Simulation summary

Q: What does HSE06 on r²SCAN geometries give for an O atom (bonded to 1 In, 1 Ga and 1 Zn; 3.99 Å from the defect) at an O vacancy holding two H (charge 0; as two H on metals; the missing O was bonded to 2 In, 1 Ga and 1 Zn; nearest metals In at 2.1 Å, Zn at 2.2 Å, Ga at 2.3 Å, In at 2.6 Å and Zn at 3.0 Å) in InGaZnO<sub>4</sub> with an amorphous structure (remark: such values missed their lab check; a learned potential made the glass)?
A: The NQCC C_Q for ¹⁷O is 4.50 MHz.